Calculated properties

Calculations on a free-standing (001) film of 6 cation layers cut from polar orthorhombic (Pca21) HfO2 (polar axis c, 1×2 cell, with 2 × (OH⁻ added on the positive face and H⁺ added on the negative face), doped with 2 In for Hf and 1 O vacancy per 52 Å² cell, dopants in the outermost cation layer at the polarization's negative face) with PBEsol on r²SCAN+rVV10 geometries (remark: not checked against measurements) yield a solution energy (taking up bixbyite In2O3 and giving off monoclinic HfO2) of -0.249 eV per In.